{"compound": "Cs2ThBrCl5", "space_group": "I4mm", "method": "r²SCAN + SOC", "energy separation of the spin-split valence bands [meV]": 0.00, "conduction-band spin splitting [meV]": 1}
{"compound": "LiBaB3S6", "space_group": "Cc", "method": "r²SCAN + SOC", "energy separation of the spin-split valence bands [meV]": 12, "conduction-band spin splitting [meV]": 2}
{"compound": "RbCaZnCl5", "space_group": "C2/c", "method": "r²SCAN + SOC", "energy separation of the spin-split valence bands [meV]": 0.00, "valence-band spin-splitting strength α_v [eV Å]": 0.00, "conduction-band spin splitting [meV]": 0.00, "conduction-band spin-splitting coefficient α [eV Å]": 0.00}
{"compound": "Na4Ba3As4", "space_group": "Immm", "method": "r²SCAN + SOC", "energy separation of the spin-split valence bands [meV]": 0.00, "valence-band spin-splitting strength α_v [eV Å]": 0.00, "conduction-band spin splitting [meV]": 0.00, "conduction-band spin-splitting coefficient α [eV Å]": 0.00}
{"compound": "Fr3Y(AsO4)2", "space_group": "P-3m1", "method": "r²SCAN + SOC", "energy separation of the spin-split valence bands [meV]": 0.00, "valence-band spin-splitting strength α_v [eV Å]": 0.00, "conduction-band spin splitting [meV]": 0.00, "conduction-band spin-splitting coefficient α [eV Å]": 0.00}
{"compound": "BaAgBiS3", "space_group": "P2_1/m", "method": "r²SCAN + SOC", "energy separation of the spin-split valence bands [meV]": 0.00, "valence-band spin-splitting strength α_v [eV Å]": 0.00, "conduction-band spin splitting [meV]": 0.00, "conduction-band spin-splitting coefficient α [eV Å]": 0.00}
{"compound": "CsK2In3Br6", "space_group": "C2/m", "method": "r²SCAN + SOC", "energy separation of the spin-split valence bands [meV]": 0.00, "valence-band spin-splitting strength α_v [eV Å]": 0.00, "conduction-band spin splitting [meV]": 0.00, "conduction-band spin-splitting coefficient α [eV Å]": 0.00}
{"compound": "In6PoO12", "space_group": "R-3", "method": "r²SCAN + SOC", "energy separation of the spin-split valence bands [meV]": 0.00, "valence-band spin-splitting strength α_v [eV Å]": 0.00, "conduction-band spin splitting [meV]": 0.00, "conduction-band spin-splitting coefficient α [eV Å]": 0.00}
{"compound": "Sr2PdF6", "space_group": "Cmce", "method": "r²SCAN + SOC", "energy separation of the spin-split valence bands [meV]": 0.00, "valence-band spin-splitting strength α_v [eV Å]": 0.00, "conduction-band spin splitting [meV]": 0.00, "conduction-band spin-splitting coefficient α [eV Å]": 0.00}
{"compound": "Y2VO4(AsO4)", "space_group": "I-4m2", "method": "r²SCAN + SOC", "energy separation of the spin-split valence bands [meV]": 0.00, "conduction-band spin splitting [meV]": 0.00}
{"compound": "Y3BiS6", "space_group": "R-3", "method": "r²SCAN + SOC", "energy separation of the spin-split valence bands [meV]": 0.00, "valence-band spin-splitting strength α_v [eV Å]": 0.00, "conduction-band spin splitting [meV]": 0.00, "conduction-band spin-splitting coefficient α [eV Å]": 0.00}
{"compound": "CaPaTaS6", "space_group": "P-31c", "method": "r²SCAN + SOC", "energy separation of the spin-split valence bands [meV]": 0.00, "valence-band spin-splitting strength α_v [eV Å]": 0.00, "conduction-band spin splitting [meV]": 0.00, "conduction-band spin-splitting coefficient α [eV Å]": 0.00}